Calculated properties

Calculations on an O substitutional on As adjacent to a Si substitutional on As in zinc blende GaAs [F-43m] (charge -1, spin 1/2, about C1 symmetry) with r2SCAN on HSE06 geometries (remark: this charge is never the stable one) yield a net spin on all the As atoms of 0.31 electrons, a net spin on all the Ga atoms of 0.60 electrons, a net spin on all the O atoms of 0.08 electrons and a net spin on all the Si atoms of 0.01 electrons.